ordered MgSn0.5Ge0.5O3 (C2/m, monoclinic) / r2SCAN (remark: doubtful: the cell and its end members may not have kept one structure) / mixing enthalpy with respect to Cmcm MgGeO3 and Cmcm MgSnO3 12.74 meV atom⁻¹